First-principles data

At the DFT (PBE) level, orthorhombic cobalt aluminide (CoAl) (Pmm2) (-2.25% [001] uniaxial strain) shows a maximum first-shell bond length around aluminum of 3.197 Å.

According to DFT (PBE), trigonal SnHfSSe3 (P3m1) (biaxially strained by -1.5% in the (0001) plane) has a calculated energy band gap of 0.32 eV.